Simulation summary

Crystal & Space group & Case & measured & Theory & Remark & Electron work function [eV] \\
\hline
PtSeTe & P3̄m1 & (101̄0) surface, thickness t = 17.0 Å & - & PW91 & - & 5.2 \\
body-centered cubic W & - & (111) surface, thickness t = 6.4 Å & work function = 4.39 eV (single crystal, (111) face, Nichols data set) & optB86b-vdW & - & 4.3 \\
W₃GeSi₅ & Cm & (010) surface, thickness t = 4.6 Å & - & GGA-PBEsol & - & 4.6 \\
TiZrHfN₃ & Imm2 & (010) surface, thickness t = 4.5 Å & - & GGA-PBE & - & 2.7 \\
GaAl2Sb3 & P3m1 & (11-20) surface, 6.5 Å film & - & GGA-PBE & doubtful & 4.8 \\
As4S3Se3 & - & neutral As-on-S antisite (site 2 of 3) in a sheet, 30-atom cell & - & PBE+D3(BJ) & doubtful & 5.1 \\
WSi₂ & - & (001) slab, film thickness ~12 Å & - & GGA-PBEsol & - & 4.5 \\
IrRu & R3̄m & (101̄1) surface, thickness t = 9.4 Å & - & GGA-PBE & - & 5.1 \\
Nb2VSi6 & C222 & (001) surface, 19.5 Å film & - & r²SCAN & - & 3.8 \\
NiAs-type SnIr & P6₃/mmc & (101̄0) surface, thickness t = 3.5 Å & - & GGA-PBEsol & - & 4.7 \\
Zr₂HfN₃ & P2₁/m & (100) surface, thickness t = 5.6 Å & - & GGA-PBE & - & 3.8 \\
MoCr2Ge6 & C222 & (001) surface, 13.4 Å film & - & GGA-PBEsol & doubtful & 4.5 \\
hexagonal NbSi₂ & - & (0001) surface, thickness t = 10.9 Å & NbSi2 (P6222): work function = 4.2 eV & GGA-PBEsol & - & 4.1 \\
NiCoSe₄ & P2/m & (110) surface, thickness t = 5.8 Å & - & GGA-PBEsol & - & 4.9 \\
Mn3Pt & P63/mmc & (10-10) surface, 8.9 Å film & - & r²SCAN & doubtful & 5.0 \\
TaZr₂HfS₈ & - & neutral vacant Zr site (site 1 of 2) in a sheet, calculated in a cell of 24 atoms & - & r²SCAN & - & 6.8 \\